Simulation summary

## BaO6SSe (space group R3, no. 146)
r2SCAN+D3(BJ) results
remark: without LO-TO splitting
highest Γ-point phonon frequency: 1253 1/cm

## ScZn2SbS5O (space group P1)
r2SCAN+rVV10 results
volume per atom: 18 Å³ per atom

## CuSr2Zn (space group Amm2, no. 38), same cell size and shape as Sr2IrZn
r2SCAN results
computed band gap: 0.0 eV

## AgInSeTe (space group R3m, no. 160)
PBEsol results
volume per atom: 30 Å³ per atom

## Ba2CuF2O2 (space group I4/mmm, no. 139)
optB88-vdW results
remark: doubtful: it includes the strain energy of another functional's geometry
formation enthalpy: -2.9 eV atom⁻¹

## AgCNO (space group P2_1/m, no. 11), uniaxial strain ∥ [100]: -3%
rVV10 results
computed band gap: 2.8 eV

## In3S2Te (space group C2/m, no. 12)
rVV10 results
compression modulus: 26 GPa

## S2Se4Sn3 (space group P-3m1, no. 164)
r2SCAN+D3(BJ) results
remark: without LO-TO splitting
highest Γ-point phonon frequency: 328 1/cm